Simulation summary

Cs6OTe2 (space group P-3m1, no. 164) by r2SCAN → static dielectric constant 10.6
copper(I) tetracyanoborate (space group P-43m, no. 215) by r2SCAN+D3(BJ) → static dielectric constant 3.3